Within PBE0-D3(BJ), the gas-phase reaction ZrI3 → ZrI2 + I (remark: not checked against measurements; a ground state's spin is unsure) is found to have a bond-breaking enthalpy at 298 K of 356.2 kJ mol⁻¹ and a ΔS of reaction at T = 298 K and p = 1 bar of 136 J/(mol K).
the gas-phase reaction SiCl3(CH2CH2CH3) + SiH3NHSiH3 → SiCl2(N(SiH3)2)(CH2CH2CH3) + HCl (second reactant: a molecular model of an imide bridge; surface modeled: silicon nitride) was studied in ωB97M-V//ωB97X-D3(BJ) (remark: not checked against measurements), where its 298 K reaction enthalpy equals 12.4 kJ mol⁻¹, its Gibbs free energy change for the reaction at 100 °C and 1 bar equals 31.4 kJ mol⁻¹, its Gibbs free energy change for the reaction at 200 °C and 1 bar equals 35.9 kJ mol⁻¹, its Gibbs free energy change for the reaction at 300 °C and 1 bar equals 40.3 kJ mol⁻¹ and its Gibbs free energy change for the reaction at 400 °C and 1 bar equals 44.5 kJ mol⁻¹.
Within HSE06 on r²SCAN geometries, an O atom (neighbours Ga at 1.81 Å (which has 3 O), Ga at 1.83 Å (4 O), Zn at 2.24 Å (5 O); 3.34 Å from the defect) at an O vacancy holding one H (charge 0; as H on metal; the missing O was bonded to 1 In and 2 Zn; nearest metals Zn at 1.9 Å, In at 2.4 Å, Zn at 2.9 Å, Ga at 3.1 Å and Ga at 3.4 Å) in amorphous InGaZnO4 of low density (5.24 g/cm³) (remark: a learned potential made the glass; the structure isn't a minimum in HSE06; this form is never the stable one in HSE06) is found to have an integrated s spin density within the atom's PAW sphere of 0.004 electrons and an on-site p spin magnetisation within the PAW radius of 0.086 electrons.
the splitting of the germanium model compound Ge(GeH₃)F₂-GeH₃ at the Ge-Ge bond by the HF₂⁻ anion in water (3 further explicit waters, etchant at 1 mol/L, an alternative to the lowest path found, associative path) was studied in r²SCAN-D4/SMD//B3LYP-D4 (remark: this method missed its lab check; rough, as a constrained structure stands in for a saddle; ωB97M-V's barriers for Ge and SiGe are far above those from measured etch rates), where its Gibbs free energy of activation ΔG‡ at 25 °C for the greatest climb from the reactants or any previously reached minimum equals 130.0 kJ mol⁻¹.
F on O's site next to a vacancy of Zn in wurtzite ZnO (P63mc) (charge 0, spin 1/2, about C1 symmetry, nucleus: Zn with 4 O at 1.93 to 2.01 Å, 2.01 Å from the atom with the most spin) was studied in DD-PBE0 on HSE06 geometries (remark: the isotropic part lacks core polarization), where its a_iso(⁶⁷Zn) equals -18.2 MHz and its Zn-67 anisotropic HFCC A_dip (A∥ = A_iso + 2A_dip) equals 2.36 MHz.
Mg substituting for Ni at the Σ5 (310)[001] symmetric tilt grain boundary in CsCl-type NiAl (substituting for Ni 1.2 Å from the boundary plane, one solute atom per 0.78 nm²) was studied in DFT (r2SCAN) (remark: not checked against measurements), where its segregation energy from substitutional solution in the NiAl bulk (negative when the solute is bound) equals -1.13 eV.
cubic zinc-blende AlN with 12.5% of the cations substituted by Mg and 12.5% by Hf (stress-free, one quasi-random Al36Mg6Hf6N48 cell) was studied in r²SCAN+rVV10, where its average Bader charge of Al equals 2.49 e, its average Bader charge of Hf equals 2.29 e, its average Bader charge of Mg equals 1.69 e and its average Bader charge of N equals -2.36 e.
Within LDA on r²SCAN+rVV10 geometries, an unsupported (110) nanosheet comprising 2 cationic layers of t-ZrO₂ (P42/nmc) (indexed on a 3.6 × 3.6 × 5.2 Å cell, with 2 H2O taken up on each face per 26 Å² cell) (remark: not checked against measurements) is found to have a ΔE vs. bulk m-phase (P21/c) and free H₂O at 0 K of -450.8 meV per cation and a relative energy of the parent bulk polymorph, referenced to bulk monoclinic P21/c of 54.7 meV per cation.
Within r²SCAN+rVV10//rev-vdW-DF2, an adlayer of CH3O on Si-terminated hexagonal MoSi2(10-11) (1.07 nm² cell) (remark: not checked against measurements; the surface itself rearranges) is found to have a mean formation energy per adsorbate at 5.6 per nm², referenced to CH₄(g), H₂O(g) and H₂(g) of -0.05 eV, a mean formation energy per adsorbate at 6.6 per nm², referenced to CH₄(g), H₂O(g) and H₂(g) of 0.02 eV and a mean formation energy per adsorbate at 8.4 per nm², referenced to CH₄(g), H₂O(g) and H₂(g) of 0.12 eV.
the polar Pca2₁ phase of HfO₂ with 3.12 cat.% Ca and compensating vacancies on 1.56% of O sites ((001) film at -3% biaxial strain, one quasi-random Hf31CaO63 cell, single domain, axis 1 the long one and 3 along the polarization as counted from fluorite) was studied in DFT (PBEsol) (remark: not checked against measurements; functionals disagree widely), where its e33 equals -0.38 C m⁻².
Within r²SCAN-D4//ωB97X-D3(BJ), gas-phase BiOCl fragmenting into BiO and atomic chlorine (remark: not checked against measurements) is found to have a bond dissociation energy (BDE) at 0 K of 2.97 eV.
Within a collision-limit estimate on r²SCAN-D4//PBE0-D3(BJ), the gas-phase reaction Ni(CO)3(N2) → Ni(CO)2(N2) + CO (remark: not checked against measurements) is found to have a log10 of an upper bound on the high-pressure rate constant in s⁻¹ at 200 °C of 3.7, a log10 of an upper bound on the high-pressure rate constant in s⁻¹ at 300 °C of 6.2 and a log10 of an upper bound on the high-pressure rate constant in s⁻¹ at 400 °C of 7.9.
an additional Mg atom in carbon-doped oxide (SiCOH) with one methyl per Si atom (mean over cells' lowest sites) was studied in r²SCAN+rVV10 on r²SCAN geometries (remark: not checked against measurements; the glass is a bond-switching model), where its E(+2/0) - E_VBM equals 3.09 eV.
An O atom (bonded to 3 Ga at 1.85 to 2.01 Å) (the higher in coupling of 2 such) in Ga₂O₃ (amorphous) (defect-free, quenched sample 2) was studied in r²SCAN with semicore states (remark: such values missed their lab check; a learned potential made the glass), where its ¹⁷O QCC (C_Q) equals 4.86 MHz.
The reaction Si-H + HBr → Si-Br + H2 of one molecule with one Si-H bond in amorphous hydrogenated silicon carbonitride (a-SiCN:H) containing 39 at.% hydrogen (Si₃₆N₂₂C₂₈H₅₄ model) (at one 1.5 Å bond picked for a low transition state, with the attacked Si bonded to 1 H, 2 N and 1 C, and the leaving H to 1 Si, at the transition state) was studied in r²SCAN+rVV10 (remark: the glass is a bond-switching model), where its atoms-in-molecules (AIM) charge on the Si undergoing attack equals 2.86 e, its net Bader charge on the departing H equals -0.16 e, its Bader charge of the bromine from the molecule equals -0.76 e and its Bader charge of the transferred hydrogen equals 0.11 e.
The reaction SiH3* + H* → SiH2* + H2(g) (elimination from an adsorbed fragment; the group's H leaves with the other site's H) at two bonded surface atoms (Ge-SiH3 and Ge-H) on otherwise H-passivated Ge(110) surface (1.36 nm² cell) was studied in HSE06-D3(BJ)//r²SCAN+rVV10 (remark: not checked against measurements; other bonds change too), where its energy barrier of the reverse surface reaction, from adsorbed products equals 0.62 eV.
Within DFT (r2SCAN), an O atom (neighbours Zn at 1.98 Å (which has 4 O), In at 2.12 Å (5 O), In at 2.13 Å (5 O), In at 2.31 Å (6 O)) in a-In-Zn-O (cation ratio In:Zn = 1:3) (defect-free, quenched sample 2) (remark: not checked against measurements; a learned potential made the glass) is found to have a ΔEB(O 1s, initial state) with respect to the pristine-film O average of -0.36 eV.
the surface reaction CCHCHCHCHC_ads → CHCHCHC_ads + CHC_ads on Mo₃Si(110), Si termination was studied in r²SCAN+rVV10//rev-vdW-DF2 (remark: not checked against measurements), where its ΔrE for separately adsorbed species equals 0.23 eV.
gaseous MoBr2(CO)2⁺ (doublet, cation of: dibromodicarbonylmolybdenum) was studied in PBE0-D3(BJ)//ωB97X-D3(BJ), where its electronic spin-state splitting E_quartet − E_doublet equals 0.43 eV.
Within r²SCAN+rVV10, the reaction Ru(EtCp)2 → C14H17Ru* + H* (by C-H scission; Ru(EtCp)2 = bis(ethylcyclopentadienyl)ruthenium) at a full inhibitor layer of methanethiol (bound by MeSH → CH3S* + ½ H2; 6.1 per nm²) on bare (111) face of copper (1.48 nm² cell) (remark: an unconfirmed saddle) is found to have an atoms-in-molecules (AIM) charge of the reacting C atom at the transition state of -0.27 e and an atoms-in-molecules (AIM) charge of the reacting H atom at the transition state of -0.06 e.
Within r²SCAN+rVV10, anatase TiO2 with 1 La for Ti and 1 V for Ti in 8 formula units (lowest arrangement found, stress-free, space group Cm) (remark: not checked against measurements) is found to have a min. lattice const. of 3.724 Å, a median cell edge length of 3.815 Å, a maximum cell edge length, max(a, b, c) of 10.556 Å, a V/Z of 37.47 Å^3 and a max. displacement from ideal site of 0.67 Å.
Within HSE06 ΔSCF, an O atom (bonded to 2 Hf at 1.92 to 1.95 Å with an angle of 159°; 2.7 Å from the defect's centre; 0.7 Å into the monoclinic HfO2 from the interface) at an O vacancy with added 2 H (charge 0; 1.2 Å into the monoclinic HfO2 from the interface) in a stack of monoclinic HfO2(001) on amorphous SiO2 (remark: atoms' shifts narrowly missed their lab check; one small model of the interface) is found to have a ΔEB(O 1s) relative to the average inside defect-free monoclinic HfO₂ of -0.51 eV.
Within DFT (PBEsol), layered hexagonal (held flat) GaN with Sc on 16.7% of the cation sites, with the dopants filling adjacent basal planes in turn (stress-free, Ga40Sc8N48 cell) (remark: not checked against measurements) is found to have an energy relative to the wurtzite phase of 340.9 meV per formula unit.
[SnF₂(OH)]⁻(aq) (trigonal pyramidal, singlet) was studied in B3LYP-D4/C-PCM with no outer waters, where its bond distance R(Sn–F) equals 2.089 Å and its Sn–O distance to the hydroxido ligand equals 2.105 Å.